{"compound": "Ti3SnS8", "space_group": "P-4m2, No. 115", "system": "P = 20 GPa", "method": "GGA-PBEsol", "calculated E_gap [eV]": 0.00}
{"compound": "BeCd2ZnSe4", "space_group": "Pm, No. 6", "system": "(100)-plane biaxial strain: +1.5%, cell clamped out of plane", "method": "PBE+D3", "calculated E_gap [eV]": 0.91}
{"compound": "ordered Ga0.8Al0.2P0.2As0.8", "space_group": "I-4m2, No. 119", "method": "PBE0", "calculated E_gap [eV]": 2.35}
{"compound": "Au2GeS3", "space_group": "Cc, No. 9", "method": "LDA", "calculated E_gap [eV]": 0.18}